r²SCAN+rVV10 predicts that Fm-3m CaF2(110) on Im-3m Nb(110) (remark: this method missed its lab check) has a static permittivity of the film's bulk crystal along the normal of 7.05 and an electronic permittivity of the film's bulk crystal along the normal of 2.20.

r²SCAN+rVV10 predicts that P-3m1 Ca(OH)2(0001) on Fm-3m TiC(100) (remark: this method missed its lab check) has a static permittivity of the film's bulk crystal along the normal of 4.34 and an electronic permittivity of the film's bulk crystal along the normal of 2.49.